DFT results

Q: What does DFT (r2SCAN) give for Al-terminated θ-CuAl2(100) with 15.6 O atoms per nm², deposited at random and annealed (mean of 2 samples, cut with its top layer 1.09 Å above the next (Al) layer, 115 Å² surface cell) (remark: the bare face reconstructs in this cell)?
A: The mean Al-O bond length between added atoms and the substrate is 1.80 Å.